Computed values

Q: What does harmonic transition-state theory on r2SCAN+rVV10//rev-vdW-DF2 give for the reaction Ir(EtCp)(chd)* + O* → Ir(chd)* + cyclo[C(CH2CH3)(O)CHCHCHCH]* on Ir(111) precovered with 7.4 O per nm² (1.61 nm² cell, chd: 1,3-cyclohexadiene) (remark: the same calculation in rev-vdW-DF2 missed its lab check on clean surfaces' barriers; includes a transfer of charge that depends on the cell, and is probably overstated; an adsorbed state may be short-lived; the path may rise further; only an estimate, as no saddle converged; may be too fast, as any rise to the separated fragments isn't counted)?
A: The log10 of the forward rate constant in s⁻¹ at 200 °C, per site at unit coverages is -3.9, the log10 of the forward rate constant in s⁻¹ at 300 °C, per site at unit coverages is -0.9 and the log10 of the forward rate constant in s⁻¹ at 400 °C, per site at unit coverages is 1.1.

Q: What does harmonic transition-state theory on r2SCAN+rVV10//rev-vdW-DF2 give for the elementary step Rh(hfac)(CO)2* → Rh(CF3C(O)CC(CF3)O)(CO)2* + H* on NH-precovered Rh(211) (5.6 NH/nm²) (1.78 nm² cell, hfac: hexafluoroacetylacetonate) (remark: the same calculation in rev-vdW-DF2 missed its lab check on clean surfaces' barriers; the slab's lower magnetic state isn't used; may be too fast, as any rise to the separated fragments isn't counted)?
A: The decadic logarithm of the forward rate coefficient in s⁻¹ at 200 °C is 1.3, the decadic logarithm of the forward rate coefficient in s⁻¹ at 300 °C is 3.4, the decadic logarithm of the forward rate coefficient in s⁻¹ at 400 °C is 4.9 and the log10(reaction probability per collision from the gas) at 300 °C, site blocking by the layer ignored is 0.0.

Q: What does harmonic transition-state theory on RPBE//rev-vdW-DF2 give for the reaction Ru(PhEt)* → Ru(cyclo[C(CH2CH2)CHCHCHCHCH])* + H* on Ru(10-15) (PhEt: ethylbenzene) (remark: an adsorbate's ring lies on the surface, and has nearly left its metal)?
A: The decadic logarithm of the forward rate coefficient in s⁻¹ at 200 °C is 9.3, the decadic logarithm of the forward rate coefficient in s⁻¹ at 300 °C is 9.9 and the decadic logarithm of the forward rate coefficient in s⁻¹ at 400 °C is 10.3.